Simulation summary

(dimethylamino)trimethylsilane adsorbed on a-SiO2 surface terminated by 4.1 Si-CH3 nm⁻² (1.45 nm² supercell) was studied in transition-state theory on ωB97M-V//r²SCAN+rVV10 (remark: not checked against measurements; one patch of a glass that a learned potential made; the slab may have a lower form), where its Arrhenius activation energy E_a,des for desorption of the intact molecule, T = 250 °C equals 0.57 eV, its log10 of the rate coefficient for molecular desorption in s⁻¹ at 150 °C equals 10.3, its log10 of the rate coefficient for molecular desorption in s⁻¹ at 250 °C equals 11.7, its log10 of the rate coefficient for molecular desorption in s⁻¹ at 350 °C equals 12.5 and its log10 of the rate coefficient for molecular desorption in s⁻¹ at 450 °C equals 13.1.

Tetrakis(ethylmethylamido)hafnium adsorbed on a full inhibitor layer of acetylacetone (enol) (bound by Hacac + NH2* → C5H7O2* + NH3; 3.4 per nm²), less one molecule per cell, on amorphous Si3N4 with 4.3 NH2 and 4.3 NH per nm² (1.16 nm² cell) was studied in transition-state theory on r²SCAN+rVV10 (remark: not checked against measurements; crowded by its periodic images; one patch of a glass that a learned potential made; the slab has a lower form; with estimated vibrations), where its Arrhenius activation energy E_a,des for desorption of the intact molecule, T = 250 °C equals 1.13 eV, its log10 of the prefactor of molecular desorption in s⁻¹ at 250 °C equals 21.9, its log10 of the rate coefficient for molecular desorption in s⁻¹ at 150 °C equals 8.5, its log10 of the rate coefficient for molecular desorption in s⁻¹ at 250 °C equals 11.0 and its log10 of the rate coefficient for molecular desorption in s⁻¹ at 350 °C equals 12.8.